Compound	Symmetry	System	Functional	Remark	Result
ZrTaC2	P4/nmm, No. 129	-	LDA	doubtful: it includes the strain energy of another functional's geometry	formation energy from the elements -0.85 eV atom⁻¹
RuO2(110) surface	C2/m, No. 12	t_film = 9.0 Å	HSE03	-	DOS near EF (about ±0.2 eV) 0.271 states/eV per atom
Mg2Cu3Ga	P6_3/mmc, No. 194	-	SevenNet-l3i5 (machine-learned potential)	-	GH 28.06 GPa; VRH Young's modulus 76.44 GPa; C11 132.3 GPa; C12 71.98 GPa; C13 70.07 GPa; C33 141.8 GPa
Fe5Al4Si(110) surface	P4/mmm, No. 123	t_film = 8.0 Å	vdW-DF2	doubtful: it includes the strain energy of another functional's geometry	surface energy γ 1.58 J m⁻²
Nb4NiP	P4/mcc, No. 124	-	HSE06	-	calculated E_gap 0.00 eV
PtAg3	Pm-3m	Li substituting for Ag, 1 in 24	PBEsol	-	DOS near EF (about ±0.4 eV) 0.349 states/eV per atom
Tl2LiAgBr2Cl2	Pmm2, No. 25	-	PBEsol	-	volume 27.0 A^3/atom
Mn4AuC2As	P-6m2	(11-20) surface, 4.4 Å film	r2SCAN	-	DOS near EF (about ±0.2 eV) 0.368 states/eV per atom; degree of spin polarisation around EF -22.32 %; largest atomic spin magnetic moment 3.244 Bohr magnetons
Ti4AgC3	P6_3/mmc, No. 194	-	HSE06	-	compression modulus 172 GPa
SrAuCuGe2	I-4m2, No. 119	-	PBEsol	-	DOS near EF (about ±0.4 eV) 0.327 states/eV per atom
Bi3InSb2Te9	Cm, No. 8	freestanding sheet, number of layers: 2	r2SCAN+D3(BJ)	doubtful	E_vac − E_VBM 5.27 eV
Sr2SeI2	C2/m, No. 12	-	rev-vdW-DF2	-	volume 38.4 A^3/atom